Computed values

cubic Ir in Fm-3m, (111) cleavage through a layer of substitutional Be on Ir sites, beryllium sheet concentration 3.91/nm², equivalent to 1 in every 4 primitive planar cells, neutral supercell, split at an interlayer distance of 2.22 Å
functional: RPBE on rescaled r²SCAN geometries
remark: not checked against measurements
ideal work of separation to form two relaxed surfaces: 4.29 J/m^2